{"compound": "clean (110) facet of W", "system": "reaction HfCp(NMe2)3 → C11H22HfN3* + H* (by C-H scission; HfCp(NMe2)3 = (cyclopentadienyl)tris(dimethylamido)hafnium) at a full inhibitor layer of 1-hexyne (bound by BuCCH → C6H9* + ½ H2; 5.4 per nm²), less one molecule per cell,, surface cell area 1.48 nm², p = 10 Pa", "method": "transition-state theory on r2SCAN+rVV10", "remark": "not checked against measurements; a product has no bond to the surface, and might desorb; an unconfirmed saddle; with estimated vibrations", "log10 of the reverse rate constant in s⁻¹ (250 °C)": -3.1}